## trigonal YSb4Te7 (P-3m1), tin atom occupying an antimony lattice site (Sn_Sb) (3-fold site), on 1 of 12 sublattice sites
r²SCAN+D3(BJ) results
density of states within about 0.4 eV of the Fermi level: 0.346 states/eV per atom

## orthorhombic Ta-Mo-Ir-Co compound TaMoIr2Co4 (Amm2), chromium atom occupying a molybdenum lattice site (Cr_Mo), on 1 of 4 sublattice sites
PBEsol results
density of states within about 0.4 eV of the Fermi level: 0.848 states/eV per atom
spin polarisation near the Fermi level: -1.36 %
net spin moment of the cell: 2.449 μB
largest spin moment on one atom: 0.323 μB

## tetragonal Zr-Zn-In compound Zr3ZnIn2 (P4/mmm), silver atom occupying an indium lattice site (Ag_In), on 1 of 18 sublattice sites
MS-PBEl results
density of states within about 0.4 eV of the Fermi level: 0.755 states/eV per atom

## ZrNb2Si2C5 (P3m1), Al substituting for Si (site 2 of 2), 1 in 8
OFR2 results
density of states within about 0.4 eV of the Fermi level: 0.260 states/eV per atom

## orthorhombic TiAl (titanium aluminide) (Pmma)
r2SCAN results
density of states within about 0.4 eV of the Fermi level: 0.931 states/eV per atom

## NiAs-type PtSn
LDA results
density of states within about 0.4 eV of the Fermi level: 0.367 states/eV per atom

## B8 aluminum arsenide
PBEsol results
remark: doubtful
density of states within about 0.4 eV of the Fermi level: 0.263 states/eV per atom

## Sc9ZrAl2 (P4/mmm)
HSE06 results
density of states within about 0.4 eV of the Fermi level: 0.941 states/eV per atom

## SnNb2MoS8 (P3m1), Sb substituting for Nb (site 2 of 2), 1 in 6
r²SCAN+D3(BJ) results
density of states within about 0.4 eV of the Fermi level: 0.247 states/eV per atom
spin polarisation near the Fermi level: -18.54 %
largest spin moment on one atom: 0.458 μB

## orthorhombic Ti-Pt-Pd compound Ti2PtPd (Cmmm), neutral oxygen interstitial (O_i), 32-atom supercell
PBEsol results
density of states within about 0.4 eV of the Fermi level: 1.007 states/eV per atom

## cubic Mg-Y-Sc-Al compound MgYScAl (F-43m), neutral antisite aluminum on the yttrium sublattice (Al_Y), 32-atom supercell
r²SCAN-L results
density of states within about 0.4 eV of the Fermi level: 0.674 states/eV per atom

## monoclinic Hf-Zr-Co-In compound Hf2Zr2Co2In5 (P2/m)
HISS results
density of states within about 0.4 eV of the Fermi level: 0.339 states/eV per atom

## orthorhombic copper manganese zirconium sulfide (CuMnZrS4) (Imma), nitrogen atom occupying a sulfur lattice site (N_S) (next to 1 Cu, 1 Mn and 2 Zr), on 1 of 16 sublattice sites
PBEsol results
density of states within about 0.4 eV of the Fermi level: 0.360 states/eV per atom
spin polarisation near the Fermi level: -28.46 %
net spin moment of the cell: 9.758 μB
largest spin moment on one atom: 2.703 μB

## rhombohedral Nb-Mo-Pt-Al compound Nb3Mo3PtAl (R3)
HSE06 results
density of states within about 0.4 eV of the Fermi level: 0.754 states/eV per atom

## rhombohedral scandium sulfide (Sc4S) (R-3m)
OFR2 results
density of states within about 0.4 eV of the Fermi level: 1.323 states/eV per atom

## monoclinic Y-Sc-Pt compound Y5ScPt6 (C2/m)
PBEsol results
density of states within about 0.4 eV of the Fermi level: 0.584 states/eV per atom

## cubic chromium gallium germanide (Cr6GaGe) (Pm-3)
r2SCAN results
density of states within about 0.4 eV of the Fermi level: 0.693 states/eV per atom

## monoclinic yttrium zirconium nitride (YZr5N6) (C2/m), neutral zirconium vacancy (V_Zr) (site 2 of 3), 36-atom supercell
PBEsol results
density of states within about 0.4 eV of the Fermi level: 0.252 states/eV per atom

## LaPd2Au (Pmma)
r²SCAN-L results
density of states within about 0.4 eV of the Fermi level: 0.388 states/eV per atom

## trigonal Ru-Co compound RuCo (P3m1), manganese atom occupying a cobalt lattice site (Mn_Co) (site 1 of 5), dopant: Mn, 6.67%
PBEsol results
remark: doubtful
density of states within about 0.4 eV of the Fermi level: 1.091 states/eV per atom
spin polarisation near the Fermi level: -9.33 %
net spin moment of the cell: 14.69 μB
largest spin moment on one atom: 1.966 μB

## tetragonal hafnium nickel silicide (Hf4NiSi) (I422), platinum atom occupying a nickel lattice site (Pt_Ni), on 1 of 4 sublattice sites
HISS results
remark: doubtful: the average over energy may be far from the value at the Fermi level itself, and can even change the other way
density of states within about 0.4 eV of the Fermi level: 0.704 states/eV per atom

## orthorhombic Mg-La-Au-Sn compound Mg2La3Au3Sn (Amm2)
r²SCAN+SOC results
density of states within about 0.4 eV of the Fermi level: 0.590 states/eV per atom

## tetragonal Ru-Co-Ni-Al compound RuCo2Ni3Al6 (I4mm), neutral antisite cobalt on the nickel sublattice (Co_Ni) (site 3 of 3), 24-atom supercell
HISS results
density of states within about 0.4 eV of the Fermi level: 0.183 states/eV per atom
spin polarisation near the Fermi level: -5.34 %
net spin moment of the cell: 6.099 μB
largest spin moment on one atom: 1.536 μB

## MgY2S3 (P-3m1), neutral S vacancy (next to 3 Mg and 3 Y), 24-atom cell
TM results
density of states within about 0.4 eV of the Fermi level: 0.278 states/eV per atom

## Ca2Sc3Se6 (C2/m)
LDA results
density of states within about 0.4 eV of the Fermi level: 0.303 states/eV per atom

## tetragonal Co2B (dicobalt boride) (I4/mcm), tin atom occupying a cobalt lattice site (Sn_Co), on 1 of 16 sublattice sites
HSE06 results
density of states within about 0.4 eV of the Fermi level: 0.191 states/eV per atom
spin polarisation near the Fermi level: 21.69 %
net spin moment of the cell: 22.5 μB
largest spin moment on one atom: 1.955 μB

## monoclinic Ir-Au-Zn compound Ir2AuZn3 (P2/m)
HISS results
density of states within about 0.4 eV of the Fermi level: 0.148 states/eV per atom

## trigonal hafnium titanium telluride (HfTi2Te6) (P-31c)
HSE06+D3(BJ) results
density of states within about 0.4 eV of the Fermi level: 0.289 states/eV per atom

## tetragonal tantalum niobium copper silicide (TaNb4Cu4Si4) (I4/m), silver atom occupying a copper lattice site (Ag_Cu), on 1 of 8 sublattice sites
r2SCAN results
density of states within about 0.4 eV of the Fermi level: 0.309 states/eV per atom

## Ag (Im-3m)
rSCAN results
density of states within about 0.4 eV of the Fermi level: 0.267 states/eV per atom

## tetragonal Ti-Nb-Sn compound Ti2NbSn (P42/mmc)
LDA results
density of states within about 0.4 eV of the Fermi level: 1.420 states/eV per atom

## tetragonal Mg-Sc-Ru compound MgSc3Ru2 (P4/mmm), silver atom occupying a magnesium lattice site (Ag_Mg), dopant: Ag, 11.1%
PBEsol results
density of states within about 0.4 eV of the Fermi level: 0.589 states/eV per atom